Simulation summary

Q: What does r2SCAN give for ordered Ge0.75Sn0.25Se0.875Te0.125 in Pm, #6 (biaxial ε∥ = +1.5%, (001) plane)?
A: The calculated VBM–CBM gap is 0.45 eV.

Q: What does WC give for baddeleyite-type TaNO?
A: The calculated VBM–CBM gap is 1.88 eV.
When TaNO (P21/c) is measured, the band gap is 2.5 eV.

Q: What does PBEsol give for GeSi2O6 in C2, #5 (biaxial ε∥ = -2.4%, (001) plane)?
A: The calculated VBM–CBM gap is 4.81 eV.

Q: What does HSE06 give for an ultrathin sheet of W3S5Te?
A: The calculated VBM–CBM gap is 2.38 eV.